With PBE, we obtain for ferroelectric lithium niobate a frequency of the lowest Γ-point optical mode (negative values denote imaginary frequencies) of 136.3 1/cm. With MACE-MPA-0+D3(BJ) (machine-learned potential), we obtain for ScGa₂AlN₄ (P4̄2m) a frequency of the lowest Γ-point optical mode (negative values denote imaginary frequencies) of 163.4 1/cm. Calculations on InGaAlP₃ (Imm2) (under biaxial strain of -1% in the (001) plane) with PBE yield a frequency of the lowest Γ-point optical mode (negative values denote imaginary frequencies) of 74.45 1/cm, a ⟨ε∞⟩ of 9.937 and a polarization-averaged long-wavelength refractive index of 3.152. Calculations on ordered W₀.₅Mo₀.₅O₃ (P4/n) with PET-MAD-S 1.6 (machine-learned potential) yield a frequency of the lowest Γ-point optical mode (negative values denote imaginary frequencies) of -143.8 1/cm. With PBE+D3(BJ), we obtain for ordered AlSe₀.₅S₀.₅ (P6̄m2) ((0001) biaxial strain, ε∥ = +1.6%, ε⊥ = 0) a frequency of the lowest Γ-point optical mode (negative values denote imaginary frequencies) of 24.38 1/cm. Calculations on 1T-platinum diselenide (under biaxial strain of +2.4% in the (0001) plane) with PBE+D3(BJ) yield a frequency of the lowest Γ-point optical mode (negative values denote imaginary frequencies) of 151.4 1/cm. Calculations on MoRu₂Al (Fm3̄m) (6 GPa) with PET-OMat-S (machine-learned potential) yield a frequency of the lowest Γ-point optical mode (negative values denote imaginary frequencies) of 186.9 1/cm. With PBE, we obtain for ordered Cd₀.₅Hg₀.₅S (R3m) (uniaxially strained by +1% along [112̄0], zero transverse strain) a frequency of the lowest Γ-point optical mode (negative values denote imaginary frequencies) of 32.06 1/cm. Calculations on a 2D sheet of tungsten ditelluride with PET-MAD-S 1.6 (machine-learned potential) yield a frequency of the lowest Γ-point optical mode (negative values denote imaginary frequencies) of 112.2 1/cm. Calculations on CdPbO₂ (P2₁/m) with PBE+D3(BJ) yield a frequency of the lowest Γ-point optical mode (negative values denote imaginary frequencies) of 41.81 1/cm. Calculations on PbSnO₂ (P4/nmm) (under biaxial strain of +1.6% in the (001) plane) with PBE+D3(BJ) yield a frequency of the lowest Γ-point optical mode (negative values denote imaginary frequencies) of 36.58 1/cm. Calculations on CaMg₃O₈ (R3̄) with SevenNet-l3i5 (machine-learned potential) yield a frequency of the lowest Γ-point optical mode (negative values denote imaginary frequencies) of 150.5 1/cm. With PET-OMAD-S (machine-learned potential), we obtain for ordered Sn₀.₆₂₅Si₀.₃₇₅ (P3m1) a frequency of the lowest Γ-point optical mode (negative values denote imaginary frequencies) of 27.63 1/cm. With PET-OMat-S (machine-learned potential), we obtain for Ta2WRu (P4/mmm) (-3% uniaxial strain along [110]) a frequency of the lowest Γ-point optical mode (negative values denote imaginary frequencies) of 97.90 1/cm. Calculations on RbS₄I (F4̄3m) with RPBE yield a frequency of the lowest Γ-point optical mode (negative values denote imaginary frequencies) of -272.0 1/cm. Calculations on a 2D sheet of molybdenum ditelluride (uniaxially strained in-plane by +1.6%, normal to a shortest lattice vector, remaining dimensions unchanged) with Stillinger-Weber (force field) yield a frequency of the lowest Γ-point optical mode (negative values denote imaginary frequencies) of 116.8 1/cm.